DFT results

non-crystalline Ga5Se8.9Si14Te72.1
functional: HSE
remark: a learned potential made the glass
calculated gap without tail states: 1.451 eV

non-crystalline As48Ge9Se43
functional: HSE
remark: a learned potential made the glass
calculated gap without tail states: 2.104 eV

non-crystalline Ge24Sb20Se50.4Te5.6
functional: HSE
remark: a learned potential made the glass
calculated gap without tail states: 1.863 eV

non-crystalline As8Ge9Se83
functional: r2SCAN+D3
remark: a learned potential made the glass
calculated gap without tail states: 1.680 eV

amorphous As22S63.2Te14.8
functional: r2SCAN+D3
remark: a learned potential made the glass
calculated gap without tail states: 1.705 eV

non-crystalline Ge25Se26.1Si8Te40.9
functional: r2SCAN+D3
remark: a learned potential made the glass
calculated gap without tail states: 1.125 eV

non-crystalline As5S25.6Sb24Te45.4
functional: HSE
remark: a learned potential made the glass
calculated gap without tail states: 1.418 eV

amorphous As42Ga8Se39.5Te10.5
functional: HSE
remark: a learned potential made the glass
calculated gap without tail states: 1.831 eV

non-crystalline Ge30Sb9Se31.7Te29.3
functional: HSE
remark: a learned potential made the glass
calculated gap without tail states: 1.629 eV

non-crystalline As22S59Si19
functional: HSE
remark: a learned potential made the glass
calculated gap without tail states: 3.219 eV

amorphous As40Sb15Te45
functional: HSE
remark: a learned potential made the glass
calculated gap without tail states: 1.321 eV

amorphous Ge37Sb17Te46
functional: HSE
remark: a learned potential made the glass
calculated gap without tail states: 1.231 eV